DFT results

TlSbF6 [R-3] was studied in MS-B86bl, where its conduction-band effective mass equals 1.10 m₀.